DFT results

Calculations on BaGeBi₂ in Cmcm with r²SCAN yield a volume of 32.4 Å³ per atom.

With r²SCAN+rVV10, we obtain for InGaAl₄Se₆ in Cm (applied [010]–[001] shear of +3.38%) a hole mass (harmonic mean over directions) of 1.347 m_e.

With r²SCAN, we obtain for CuGaTeS in Cc ((001) biaxial strain, ε = +1%) an energy relative to the unstrained cell of 1.120 meV/atom and a mean in-plane stress, positive in tension of 0.831 GPa.

Calculations on Cd2Sn2SiO8 in C2/m (at 2.5 GPa) with MACE-MPA-0 (machine-learned potential) yield a volume of 13.0 Å³ per atom.

With r²SCAN, we obtain for In6WO12 in R-3 (+2.4% biaxial strain in the (10-10) plane) a calculated band gap of 2.42 eV.

Calculations on WVSTe₃ in P3m1 (ferromagnetic) with r²SCAN+rVV10 yield a lattice constant a of 3.471 Å, a lattice constant c of 27.33 Å, a density of 7.564 g/cm³ and a mean distance to the nearest neighbour of 2.610 Å.

With HSE, we obtain for Pd₄Ag₂ZnCd in P4/mmm a bulk modulus of 124 GPa.

With GGA-PBEsol, we obtain for La₃Cu in Pnma ((001) biaxial strain, ε = +0.75%) a volume of 29.5 Å³ per atom.

With GGA-PBEsol, we obtain for CoNi3Se4 in P-43m (-1.5% biaxial strain in the (110) plane, other dimensions held) a mean distance to the nearest neighbour of 2.281 Å, a shortest distance from Se to its first shell of neighbours of 2.271 Å and a longest distance from Se to its first shell of neighbours of 2.344 Å.

Calculations on La3Ir7Pd2 in R-3m with GGA-PBEsol yield an elastic constant C33 of 327.4 GPa, an elastic constant C44 of 61.85 GPa, a Poisson's ratio (Hill average) of 0.360, a longitudinal speed of sound in a polycrystal of 4.343 km/s, a transverse speed of sound in a polycrystal of 2.034 km/s and an elastic Debye temperature of 259.7 K.

Calculations on HfTiZr₂O₂ in P1 (at p = 1.5 GPa) with HSE03 yield a volume of 14.7 Å³ per atom.

Calculations on TaMoCo in I4mm with r²SCAN-L yield a density of states within about 0.2 eV of the Fermi level of 0.866 states/eV per atom, a mean Fermi velocity of 3.136 10⁵ m/s, a spin polarisation near the Fermi level of 22.53 % and a largest spin moment on one atom of 1.525 μB.